Computed values

r2SCAN run on amorphous InGaZnO4 of low density (4.75 g/cm³), O atom (bonded to 2 In and 1 Ga at 1.86 to 2.14 Å), defect-free, quenched sample 8 (remark: such values missed their lab check; a learned potential made the glass) finished: nuclear quadrupole coupling constant C_Q of ¹⁷O = 4.75 MHz, quadrupolar asymmetry = 0.51
r2SCAN with semicore states run on amorphous In-Ga oxide (In:Ga = 1:5), O atom (bonded to 3 Ga at 1.81 to 1.97 Å), defect-free, quenched sample 1 (remark: such values missed their lab check; a learned potential made the glass) finished: nuclear quadrupole coupling constant C_Q of ¹⁷O = 5.42 MHz
HSE06 on r2SCAN geometries run on amorphous-phase In2O3, O atom (bonded to 4 In; 3.77 Å from the defect) at an O vacancy holding two H (charge +2; as one H on metal and a hydroxyl; the missing O was bonded to 4 In; nearest metals In at 1.9 Å, In at 2.2 Å, In at 2.3 Å, In at 2.5 Å and In at 3.7 Å) (remark: such values missed their lab check; a learned potential made the glass) finished: nuclear quadrupole coupling constant C_Q of ¹⁷O = -3.14 MHz
LAK on r2SCAN geometries run on amorphous indium gallium zinc oxide with an atomic ratio of In:Ga:Zn = 2:1:1, O atom (bonded to 3 In and 1 Zn; 3.39 Å from the defect) at interstitial H (charge -1; as a hydroxyl; nearest metals In at 2.7 Å, In at 2.8 Å, In at 2.9 Å, Ga at 2.9 Å and Ga at 2.9 Å) (remark: such values missed their lab check; a learned potential made the glass; metals trap two of the electrons, and in HSE06 such forms are almost never as stable as charge +1; includes a lasting rearrangement of the glass) finished: nuclear quadrupole coupling constant C_Q of ¹⁷O = 2.84 MHz
r2SCAN run on amorphous indium gallium zinc oxide with an atomic ratio of In:Ga:Zn = 3:1:2, O atom (bonded to 2 In and 2 Zn; 1.90 Å from the defect) at interstitial H (charge -1; as a hydroxyl; nearest metals Zn at 2.3 Å, Zn at 2.5 Å, In at 2.6 Å, In at 2.6 Å and In at 2.9 Å) (remark: such values missed their lab check; a learned potential made the glass; it may ionize in a larger cell; metals trap two of the electrons, and in HSE06 such forms are almost never as stable as charge +1) finished: nuclear quadrupole coupling constant C_Q of ¹⁷O = -2.16 MHz, quadrupolar asymmetry = 0.78
LAK on r2SCAN geometries run on amorphous indium gallium zinc oxide with an atomic ratio of In:Ga:Zn = 1:3:2, O atom (bonded to 3 Ga; to 3 Ga and 1 Zn without the defect; 3.66 Å from the defect) at an O vacancy (charge +2; the missing O was bonded to 3 Ga; nearest metals Ga at 1.7 Å, Ga at 1.9 Å, Zn at 3.1 Å, Zn at 3.3 Å and Ga at 3.4 Å) (remark: such values missed their lab check; a learned potential made the glass; includes a lasting rearrangement of the glass) finished: nuclear quadrupole coupling constant C_Q of ¹⁷O = 3.65 MHz
r2SCAN run on amorphous In-Ga-Zn oxide (In:Ga:Zn = 10:1:1), O atom (bonded to 4 In at 2.19 to 2.36 Å), defect-free, quenched sample 3 (remark: such values missed their lab check; a learned potential made the glass) finished: nuclear quadrupole coupling constant C_Q of ¹⁷O = -1.49 MHz, quadrupolar asymmetry = 0.80
LAK on r2SCAN geometries run on amorphous In-Ga-Zn oxide (In:Ga:Zn = 5:1:3), O atom (bonded to 3 In and 1 Zn; 2.77 Å from the defect) (the highest in coupling of 3 such) at interstitial H (charge -1; as H on metal; nearest metals In at 2.0 Å, In at 2.0 Å, Zn at 2.4 Å, Zn at 2.8 Å and In at 3.6 Å) (remark: such values missed their lab check; a learned potential made the glass; usually not the lowest form at this charge) finished: nuclear quadrupole coupling constant C_Q of ¹⁷O = 2.41 MHz